Calculated properties

| Crystal | Space group | Method | Result | lab value |
|---|---|---|---|---|
| Cd₂Hg₂Se₂STe | Pm, No. 6 | PET-MAD-S 1.6 (machine-learned potential) | enthalpy of formation -0.5 eV atom⁻¹ | - |
| WAl₅ | R32, No. 155 | r2SCAN meta-GGA | a-axis length 4.893 Å; cell parameter along the c axis 13.13 Å; theoretical density 5.835 g/cc; mean NN distance 2.712 Å; shortest W–X distance (X in the first shell) 2.716 Å; longest W bond length in the first coordination shell 2.825 Å | WAl5 (δ, hexagonal, P63): density = 5.71 g/cm³ (X-ray) |